Computed values

Within ωB97M-V//ωB97X-D3(BJ), the fragmentation pathway [MoCl$_2$(NH$_2$)]⁺ → MoCl(NH$_2$) + [Cl]⁺ (gas phase) (remark: not checked against measurements) is found to have a dissociation energy D_0 of 8.86 eV.

Within ωB97M-V//ωB97X-D3(BJ), the gas-phase dissociation Te(tBu)⁻ → Te⁻ + tBu (remark: not checked against measurements) is found to have a dissociation energy D_0 of 1.84 eV.